Simulation summary

bare Cu(111), surface Cu atom (bonded to 9 Cu, and to 2 C of the adsorbate; 0.1 Å above the adsorbate-free surface's top heavy atom; one of 2 alike) beside intact adsorbed CpH, coverage 1.14 per nm² by RPBE ΔSCF on r2SCAN+rVV10 geometries (remark: its lab check passed, but had no case like this) -> core-level Cu 2p3/2 binding energy (from the Fermi level, calibrated to one measured line) 932.87 eV, core-level Cu 2p3/2 binding-energy shift (relative to the substrate's own line) 0.06 eV